tetragonal BaNiGa3 (100) surface (space group I4mm), film thickness 6.6 Å; GAM; density of states within about 0.2 eV of the Fermi energy: 0.734 states/eV per atom
cubic AgAuSn (space group F-43m), neutral Sn self-interstitial, 24-atom cell, chemical potentials of the pure elements; r²SCAN+SOC (remark: doubtful: it includes the strain energy of another functional's geometry); ΔEf: 1.4 eV
monoclinic AgCdGaTe3 (010) surface (space group Cm), film thickness 8.9 Å; DFT-PBEsol; VBM depth below vacuum: 5.1 eV
Zn8SeTe7 (space group Cm), neutral Te vacancy (site 2 of 5), 32-atom cell; hybrid DFT (HSE06); calculated largest eigenvalue gap in the neighborhood of the Fermi level: 1.900 eV; calculated energy gap between occupied and unoccupied states: 1.900 eV